Calculated properties

| Crystal | Space group | System | Functional | Remark | Result |
|---|---|---|---|---|---|
| Sc2GeO5 | C2/c | uniaxial strain ε = -2% along [010] | SG4 | - | calculated smallest valence-to-conduction band gap at the same k-point 4.328 eV |
| CoNiGa2 | P4/mmm | P4/mmm atomic arrangement with 11% mixed pairs | vdW-DF | - | net magnetic moment μ 0.0 μB per atom |
| MgSc3Pt2 | P4/mmm | - | DFT (PBEsol) | - | calculated energy gap 0.0 eV |
| MnFe3CoNi | Amm2 | - | DFT (LDA) | doubtful: it includes the strain energy of another functional's geometry | enthalpy of formation 0.1 eV per atom |